Computed values

awaruite (Ni3Fe), (3 1 1) facet, thickness t = 4.2 Å by HSE06 (remark: doubtful: the run may have ended in a false, metastable or unconverged electronic or spin state) → average DOS within approximately ±0.2 eV of the Fermi level 0.271 states/eV per atom, spin polarization around the Fermi energy -7.93 %, maximum site-projected spin moment 3.495 Bohr magnetons